LaNbSi3 [P63/mmc] was studied in r²SCAN, where its cell length a equals 6.219 Å, its c-axis lattice parameter equals 5.838 Å, its mass density equals 5.367 g cm⁻³, its average distance from each atom to its closest neighbor equals 2.601 Å and its shortest interatomic distance equals 2.409 Å.
AgCuHgSiS4 [I-4] was studied in r²SCAN, where its cell length a equals 5.576 Å and its c-axis lattice parameter equals 10.65 Å.
BaMg2FeH8 [P-3m1] was studied in HSE06, where its cell length a equals 4.526 Å, its c-axis lattice parameter equals 6.878 Å, its mass density equals 3.400 g cm⁻³, its average distance from each atom to its closest neighbor equals 1.780 Å and its shortest interatomic distance equals 1.572 Å.
trigonal HgZn<sub>3</sub>Se<sub>3</sub>Te [P3m1] was studied in r²SCAN, where its cell length a equals 4.138 Å and its c-axis lattice parameter equals 13.85 Å.
orthorhombic Ba<sub>2</sub>Pt<sub>3</sub>CuGe<sub>4</sub> [C222] was studied in r²SCAN, where its cell length a equals 6.382 Å, its lattice parameter b equals 6.408 Å and its c-axis lattice parameter equals 10.11 Å.
Within r²SCAN, the Al<sub>Ga</sub> defect (next to 3 P) in rhombohedral Ga<sub>3</sub>B<sub>2</sub>P<sub>3</sub>Sb<sub>2</sub> [R3m] (8.33% Al doping) is found to have a cell length a of 3.794 Å, a c-axis lattice parameter of 47.21 Å, a doped-site bond distance d<sub>avg</sub>, averaged over the 3 nearest neighbours of 2.343 Å and a relative change in volume per atom of 0.128 %.
La6AuIn2 [P-62m] was studied in r²SCAN, where its cell length a equals 9.184 Å, its c-axis lattice parameter equals 3.991 Å, its mass density equals 7.178 g cm⁻³, its average distance from each atom to its closest neighbor equals 3.288 Å and its mean bond length at the Au site for 6-fold coordination equals 3.092 Å.
The Na<sub>Ba</sub> defect in monoclinic BaCuSi<sub>2</sub>P<sub>3</sub> [P2<sub>1</sub>/m] (1 out of 6) was studied in r²SCAN, where its cell length a equals 4.517 Å, its lattice parameter b equals 10.19 Å, its c-axis lattice parameter equals 6.940 Å, its doped-site bond distance d<sub>avg</sub>, averaged over the 9 nearest neighbours equals 3.368 Å and its relative change in volume per atom equals -1.336 %.
Within r²SCAN, β-Cr<sub>2</sub>N [P-31m] is found to have a cell length a of 4.739 Å, a c-axis lattice parameter of 4.381 Å, a mass density of 6.899 g cm⁻³, an average distance from each atom to its closest neighbor of 1.907 Å and a shortest interatomic distance of 1.900 Å. Experimentally, it has a = 4.759, c = 4.438 Å (hexagonal close-packed, N superlattice, Cr-rich end of homogeneity range) and a density of 6.51 g/cm³ (hexagonal, theoretical).
The Se<sub>S</sub> defect (next to 6 Pb) in monoclinic Pb<sub>3</sub>Sn<sub>2</sub>S<sub>5</sub> [C2/m] (1 out of 15) was studied in r²SCAN, where its cell length a equals 7.256 Å, its lattice parameter b equals 20.98 Å, its c-axis lattice parameter equals 4.187 Å, its doped-site bond distance d<sub>avg</sub>, averaged over the 6 nearest neighbours equals 3.039 Å and its relative change in volume per atom equals 0.811 %.
The Al<sub>C</sub> defect (site 1 of 3) in hexagonal Ag<sub>2</sub>CO<sub>3</sub> [P-6] (1 out of 6) was studied in r²SCAN, where its cell length a equals 9.178 Å, its c-axis lattice parameter equals 3.262 Å, its doped-site bond distance d<sub>avg</sub>, averaged over the 3 nearest neighbours equals 1.700 Å and its relative change in volume per atom equals 2.206 %.
The Si<sub>As</sub> defect in hexagonal ordered TaAs<sub>0.4</sub>P<sub>0.6</sub> [P-6m2] (1 out of 6) was studied in r²SCAN, where its cell length a equals 3.344 Å, its c-axis lattice parameter equals 16.89 Å, its doped-site bond distance d<sub>avg</sub>, averaged over the 6 nearest neighbours equals 2.597 Å and its relative change in volume per atom equals -0.186 %.